hydrogen-terminated silicon (110) with one Si-H bond per top-layer atom, etch step (*Si)(*SiH)2Si(OH) + H2O(g) + H2O(g) → (*Si)(*SiH)Si(OH)2 + *SiH2 + H2O(g) (H2O breaking the Si-Si chain bond, with a second H2O as the proton's relay), lateral cell size: 1.25 nm²; RPBE//r²SCAN+rVV10 (remark: r2SCAN+rVV10 missed its lab check on barriers; a lower path may exist); activation energy E_a with respect to the adsorbed reactant state 2.82 eV; ΔE‡ measured from the separated reactants 2.47 eV; reverse activation barrier with respect to the adsorbed final state 1.63 eV
OH-terminated amorphous SiO2 (4.1 OH nm⁻²), reaction C4H12NOSi* + H* → C4H13NOSi at a full inhibitor layer of bis(dimethylamino)dimethylsilane (bound by SiMe2(NMe2)2 + H* → SiC4H12N* + C2H7N; 2.1 per nm²), 1.45 nm² periodic slab model; ωB97M-V//r²SCAN+rVV10 (remark: r2SCAN+rVV10 missed its lab check on layers' densities and losses; a lower path may exist; one patch of a glass that a learned potential made; the products lie above the transition state; the slab has a lower form); kinetic barrier 1.74 eV